Simulation summary

1. TlSr(NO2)3 (space group Cm, no. 8): DFT-r2SCAN magnetic moment 0.00 μ_B/atom
2. LaGdAu (space group Pnma): DFT-r2SCAN magnetic moment 0.00 μ_B/atom
3. MoSb2O6 (space group Fmm2, no. 42): r2SCANh magnetic moment 0.00 μ_B/atom
4. AgVF7 (space group Cccm, no. 66): r2SCAN+U magnetic moment 0.00 μ_B/atom
5. KCuS (space group P63/mmc, no. 194): r2SCAN+rVV10 magnetic moment 0.00 μ_B/atom
6. TiCl3 (space group Cmmm, no. 65): r2SCAN+U+rVV10 magnetic moment 0.00 μ_B/atom
7. pilsenite (Bi4Te3) (space group R-3m, no. 166): r2SCAN+rVV10 magnetic moment 0.00 μ_B/atom
8. Ta5Zn18 (space group C2/m, no. 12): DFT-r2SCAN magnetic moment 0.00 μ_B/atom
9. BeWO4 (space group F-43m, no. 216): DFT-HSE06 magnetic moment 0.00 μ_B/atom
10. AgBi2S3Cl (space group P21/m): DFT-PBE magnetic moment 0.00 μ_B/atom
11. LiRhPb (space group Pnma, no. 62): DFT-r2SCAN magnetic moment 0.00 μ_B/atom
12. Cs2Ca3Br8 (space group R-3m, no. 166): DFT-r2SCAN magnetic moment 0.00 μ_B/atom
13. Li4CdO3 (space group Cm, no. 8): DFT-r2SCAN magnetic moment 0.00 μ_B/atom
14. LiCuCl2 (space group C2/m, no. 12): r2SCAN+rVV10 magnetic moment 0.00 μ_B/atom
15. NaBiTi2O6 (space group R3, no. 146): DFT-PBE magnetic moment 0.00 μ_B/atom
16. LiZnAlAs2 (space group Fdd2, no. 43): r2SCANh magnetic moment 0.00 μ_B/atom
17. glaserite-type Cs3NaMo2O8: DFT-r2SCAN magnetic moment 0.00 μ_B/atom
18. Ba2AlUO6 (space group Fm-3m, no. 225): DFT-HSE06 magnetic moment 0.00 μ_B/atom
19. SrAl4Te7 (space group Pmn21, no. 31): r2SCAN+rVV10 magnetic moment 0.00 μ_B/atom
20. EuNb2B6 (space group P6/mmm): DFT-r2SCAN magnetic moment 0.00 μ_B/atom
21. SrFe2AsP (space group I4mm): DFT-r2SCAN magnetic moment 0.00 μ_B/atom
22. Ba2MgF6 (space group P-3m1, no. 164): DFT-r2SCAN magnetic moment 0.00 μ_B/atom
23. Al5S2Cl (space group P3m1, no. 156): r2SCAN+rVV10 magnetic moment 0.00 μ_B/atom
24. Ba3Cr2WO9 (space group R-3m): r2SCAN+U+rVV10 magnetic moment 0.00 μ_B/atom
25. LuFe4Ge2 (space group Pnnm): DFT-r2SCAN magnetic moment 1.38 μ_B/atom
26. AgHgSI (space group Pmc21, no. 26): r2SCAN+rVV10 magnetic moment 0.00 μ_B/atom
27. Cs2RbVCl6 (space group P-1): r2SCAN+U magnetic moment 0.20 μ_B/atom
28. Sc2Rh5AlB2 (space group P4/mbm, no. 127): DFT-r2SCAN magnetic moment 0.00 μ_B/atom
29. La6Al2As7 (space group R-3, no. 148): DFT-PBE magnetic moment 0.00 μ_B/atom
30. Sr2Ca (space group P-3m1, no. 164): r2SCAN+rVV10 magnetic moment 0.12 μ_B/atom
31. Hf3Ni2Os3B2 (space group Pmma, no. 51): DFT-r2SCAN magnetic moment 0.00 μ_B/atom
32. TlAg5S4 (space group Cmc21, no. 36): DFT-PBE magnetic moment 0.00 μ_B/atom